| formula | space group | system | theory | result |
|---|---|---|---|---|
| InTe (indium(II) telluride) | - | point defect v<sub>In</sub><sup>0</sup> in a sheet, 36-atom cell | DFT (r2SCAN) | net spin magnetization integrated over the cell 1 μB; highest spin magnetic moment among all atomic sites 0.029 μB |
| cubic LaAgZn<sub>2</sub> | Fm-3m | point defect v<sub>La</sub><sup>0</sup>, 32-atom cell | vdW-DF3-opt2 | density of states N(E) averaged over approximately E<sub>F</sub> ± 0.4 eV 0.579 states/eV per atom |